First-principles data

intermetallic Mg₂ScZn(110) surface (space group P4mm, #99), 4.4 Å film
functional: GGA-PBEsol
surface energy per unit area: 1.0 J m-2

YVO₃ (yttrium vanadium oxide) (space group Pnma, #62), (100) surface plane, 5.6 Å film
functional: r²SCAN
E_vac − E_VBM: 3.6 eV

Fe3PtPd2 (space group Pmmm)
functional: GGA-PBEsol
B0: 205 GPa

Ba₄SSe₃(11-20) surface (space group R-3m, #166), 4.6 Å film
functional: HSE
computed minimum direct band gap: 3.256 eV

Ti₃Cu₂O (titanium copper oxide) (space group P4₁32, #213), (001) surface plane, 10.0 Å film
functional: GGA-PBEsol
work function: 3.9 eV

Ta₄NbC₅ (tantalum niobium carbide), slab cut parallel to the (001) plane, about 9 Å thick, with Hf for the outermost Ta
functional: BEEF-vdW
work function: 3.6 eV

Ru₂Co₂NiSi₁₀ (ruthenium cobalt nickel silicide), slab cut parallel to the (110) plane, about 9 Å thick (on the ordered crystal's own axes), with Ir for the outermost Co
functional: GGA-PBEsol
density of states N(E) averaged over approximately EF ± 0.2 eV: 0.342 states/eV per atom

CuBSTe (space group I212121)
functional: HSE03+SOC
harmonic mean of the directional hole effective masses: 0.395 mₑ
shear modulus (VRH average): 44.07 GPa
E_VRH: 111.9 GPa
largest normal-mode wavenumber at the simulation cell's Brillouin-zone center: 640.6 cm-1
Hill-averaged Poisson ratio: 0.270
longitudinal sound velocity vl (polycrystalline): 5.054 km s⁻¹

intermetallic Y₅Ag(110) surface (space group P4/mmm, #123), 10.0 Å film
functional: GGA-PBEsol
density of states N(E) averaged over approximately EF ± 0.2 eV: 1.615 states/eV per atom

intermetallic Ru₅Co₂ (space group R-3m, #166)
functional: GGA-PBEsol
net magnetization: 0.4 μ_B/atom

Li2MgSi (space group F-43m), Ni substituting for Li (next to 4 Li and 4 Si), 1 in 32
functional: mBJ
computed E_LUMO − E_HOMO: 0.000 eV

MgO (magnesium oxide) (space group P6₃mc, #186), (11-20) surface plane, 8.1 Å film
functional: SevenNet-l3i5 (machine-learned potential)
surface energy per unit area: 1.3 J m-2
measured: MgO (Fm-3m): mean surface energy 1.15 J/m² (surface enthalpy, heat of solution)

Ti₆Al₂C (titanium aluminum carbide) (space group Fm-3m, #225)
functional: rev-vdW-DF2
net magnetization: 0.2 μ_B/atom

Cs₃F₂Cl(10-10) surface (space group P-3m1, #164), 11.4 Å film
functional: HSE
E_vac − E_VBM: 6.4 eV

delafossite CuAlO₂ (space group R-3m, #166), Ag-on-Al substitution, 1 in 16
functional: BEEF-vdW
remark: doubtful: it includes the strain energy of another functional's geometry
substitution energy E_sub: 8.7 eV

BaYAgS₂Se (space group Cmcm, #63), Br-on-Se substitution, 1 in 6
functional: vdW-DF2
remark: doubtful: it includes the strain energy of another functional's geometry
substitution energy E_sub: 0.8 eV

intermetallic La₂Pt₄AuSn₃ (space group P-4m2, #115), neutral Pt-site vacancy (site 1 of 3), 30-atom cell
functional: HISS
density of states N(E) averaged over approximately EF ± 0.4 eV: 0.436 states/eV per atom

BaAu2Sn (space group R-3m)
functional: MACE-MPA-0 (machine-learned potential)
atomic volume: 29 Å3/atom

Sr₂HfSe₄ (strontium hafnium selenide) (space group P2₁/m, #11)
functional: r²SCAN
formation energy per atom: -1.9 eV per atom

intermetallic BaCa₃Sr₄Cd₈ (space group R3m, #160)
functional: GGA-PBEsol
remark: doubtful: the cell and its end members may not have kept one structure
mixing energy relative to BaSrCd₂ and CaSrCd₂ in the R3m structure: -1.642 meV/atom

A15 Nb₃Pt, Ni-on-Pt substitution, 25% Ni
functional: r²SCAN
a-axis lattice constant: 5.147 Å
average distance from the dopant site to its 12 nearest neighbors: 2.833 Å
volume change per atom: -1.361 %

Sc₃TaNb₂C₆ (scandium tantalum niobium carbide) (space group C2/m, #12)
functional: vdW-DF2
density of states N(E) averaged over approximately EF ± 0.4 eV: 0.164 states/eV per atom

HfPd2Ag (space group P4/mmm)
functional: PET-OMat-S (machine-learned potential)
elastic constant C44: 54.90 GPa
Hill-averaged Poisson ratio: 0.367

Zr2Sb (space group I4/mmm)
functional: GGA-PBEsol
density of states N(E) averaged over approximately EF ± 0.4 eV: 0.681 states/eV per atom

delafossite PdCoO₂ (space group R-3m, #166), W-on-Co substitution, 25% W
functional: rMS-RPBEl
density of states N(E) averaged over approximately EF ± 0.4 eV: 0.549 states/eV per atom

LiO₂ (lithium oxide) (space group P2₁/c, #14), neutral O-site vacancy (3-fold site), 24-atom cell, O-rich
functional: GGA-PBEsol
defect formation enthalpy ΔHf: 0.7 eV

NiSiO₃(001) surface (space group C2/c, #15), 9.7 Å film
functional: PBEsol+DMFT
largest paramagnetic-state d-shell local moment at long times: 1.907 μ_B
highest instantaneous on-site magnetic moment of the d electrons: 1.932 μ_B

ZrPt₂S₂Se₄ (space group Cm, #8), nanosheet, 2 layers
functional: sX-LDA
remark: doubtful
E_vac − E_VBM: 6.1 eV

rock-salt PbSe (space group Fm-3m, #225), Hf-on-Pb substitution, 6.25% Hf
functional: DD-r²SCANH
remark: doubtful: a hybrid seldom loses a moment, so this one has probably kept a false state from its start
total spin moment ms of the cell: 0.000 μ_B
maximum atom-resolved spin moment: 0.000 μ_B

intermetallic Mg₂Au₄AgAl(11-20) surface (space group R-3m, #166), 4.5 Å film
functional: HSEsol
remark: doubtful: it includes the strain energy of another functional's geometry
surface energy per unit area: 1.0 J m-2

intermetallic La₃Rh₂AgIn₃ (space group P-62m, #189)
functional: r²SCAN
atomic volume: 24 Å3/atom

LaScO3 (space group P21/m), (001) surface, 19.2 Å film
functional: HISS+SOC
remark: doubtful: it includes the strain energy of another functional's geometry
surface energy per unit area: 0.7 J m-2